Simulation summary

Within transition-state theory on r²SCAN+rVV10, an antimony adatom on copper (111) (remark: this method missed its lab check on barriers; only a scale, as the barrier is under 3 kT) is found to have a rate per path of hopping in the easiest direction (25 °C) of 3.9e+11 s⁻¹, a rate per path of hopping in the easiest direction (100 °C) of 5.2e+11 s⁻¹, a rate per path of hopping in the easiest direction (250 °C) of 7.1e+11 s⁻¹ and a rate per path of hopping in the easiest direction (400 °C) of 8.4e+11 s⁻¹.